{"compound": "TiB", "space_group": "Pnma, #62", "experiment": "formation enthalpy -160.25 kJ/mol, or -0.83044 eV/atom (298 K)", "method": "PBEsol", "energy of formation [eV per atom]": -0.89}
{"compound": "TaMo2N3", "space_group": "Pmm2, #25", "method": "PBEsol", "remark": "doubtful: it includes the strain energy of another functional's geometry", "energy of formation [eV per atom]": -1.02}
{"compound": "YScIn2N4", "space_group": "R-3m", "method": "LDA", "remark": "doubtful: it includes the strain energy of another functional's geometry", "energy of formation [eV per atom]": -1.12}
{"compound": "BaCdAs2O7", "space_group": "P-1, #2", "method": "MACE-MPA-0 (machine-learned potential)", "energy of formation [eV per atom]": -1.83}
{"compound": "Cs2Zn2B2As3PO16", "space_group": "P1", "method": "LDA", "energy of formation [eV per atom]": -2.10}
{"compound": "InAlAsSb", "space_group": "P3m1, #156", "method": "PBE", "remark": "doubtful: it includes the strain energy of another functional's geometry", "energy of formation [eV per atom]": -0.15}
{"compound": "A15 Cr3Si", "experiment": "formation enthalpy -138 kJ/mol (298 K)", "method": "LDA", "remark": "doubtful: it includes the strain energy of another functional's geometry", "energy of formation [eV per atom]": -0.35}
{"compound": "AlCu", "space_group": "P-6m2", "experiment": "AlCu (C2/m): formation enthalpy -9.8 kcal/mol (298 K)", "method": "PET-MAD-S 1.6 (machine-learned potential)", "energy of formation [eV per atom]": -0.13}
{"compound": "Pb3ZrTiSnO9", "space_group": "Pm", "method": "LDA", "remark": "doubtful: it includes the strain energy of another functional's geometry", "energy of formation [eV per atom]": -2.37}
{"compound": "Si3H", "space_group": "P-3m1, #164", "system": "isolated sheet, number of layers: 1", "method": "LAK", "remark": "doubtful: it includes the strain energy of another functional's geometry", "energy of formation [eV per atom]": 0.02}
{"compound": "NaLiTaNbO6", "space_group": "R3", "method": "PBE", "remark": "doubtful: it includes the strain energy of another functional's geometry", "energy of formation [eV per atom]": -2.59}
{"compound": "WMoSi4", "space_group": "Cmmm, #65", "method": "PBE", "energy of formation [eV per atom]": -0.42}